Simulation summary

compound	space group	method	volume [Å³ per atom]
trigonal InGaSSe	#156	PET-OMAD-S+D3(BJ) (machine-learned potential)	23.8
tetragonal SiGeO4	#109	TPSS	8.8